Au$_{2}$Fe$_{3}$ (space group P4/mmm, no. 123) was studied in r2SCAN, where its density of states within about 0.2 eV of the Fermi level equals 0.652 states/eV per atom, its spin polarisation near the Fermi level equals -59.23 % and its largest spin moment on one atom equals 3.258 μB.
Within r2SCAN, SnTi$_{8}$ (space group I4/mmm, no. 139) is found to have a density of states within about 0.2 eV of the Fermi level of 1.115 states/eV per atom.
Within r2SCAN+SOC, SrLi2Pt (space group Cmcm) is found to have a density of states within about 0.2 eV of the Fermi level of 0.287 states/eV per atom.
Within r2SCAN, SnSeTe (space group C2/m) (+1% biaxial strain in the (100) plane) (remark: doubtful: the average over energy may be far from the value at the Fermi level itself, and can even change the other way) is found to have a density of states within about 0.2 eV of the Fermi level of 0.383 states/eV per atom.
Bi$_{2}$Hf$_{6}$Ni (space group P$\bar{6}$2m, no. 189) was studied in LDA, where its density of states within about 0.2 eV of the Fermi level equals 0.612 states/eV per atom.
VCu (space group P4/mmm) (on the lattice of VPt) was studied in LDA, where its density of states within about 0.2 eV of the Fermi level equals 1.325 states/eV per atom and its mean Fermi velocity equals 3.271 10⁵ m/s.
A sheet of ordered CdSe$_{0.5}$Te$_{0.5}$ was studied in LDA, where its density of states within about 0.2 eV of the Fermi level equals 0.242 states/eV per atom.
Within MS-PBEl, Cu$_{2}$GeV (space group I4/mmm, no. 139) (+1% uniaxial strain along [110]) is found to have a density of states within about 0.2 eV of the Fermi level of 0.802 states/eV per atom and a mean Fermi velocity of 3.710 10⁵ m/s.
Rh8CuNi (space group P4/mmm) (at 16 GPa) was studied in r2SCAN, where its density of states within about 0.2 eV of the Fermi level equals 1.210 states/eV per atom.
Within PBEsol, Al$_{6}$Cu$_{3}$Pt (space group P3m1, no. 156) (+2.4% biaxial strain in the (0001) plane) is found to have a density of states within about 0.2 eV of the Fermi level of 0.267 states/eV per atom, an energy relative to the unstrained cell of 12.85 meV/atom and a mean in-plane stress, positive in tension of 5.393 GPa.
Within PBEsol, Bi$_{2}$GaTi$_{3}$Zr$_{3}$ (space group P$\bar{6}$2m, no. 189) (+2.4% biaxial strain in the (0001) plane) is found to have a density of states within about 0.2 eV of the Fermi level of 0.470 states/eV per atom, an energy relative to the unstrained cell of 12.86 meV/atom and a mean in-plane stress, positive in tension of 3.989 GPa.
MoSi$_{4}$TiZr$_{2}$ (space group Pm, no. 6) was studied in rev-vdW-DF2, where its density of states within about 0.2 eV of the Fermi level equals 0.580 states/eV per atom.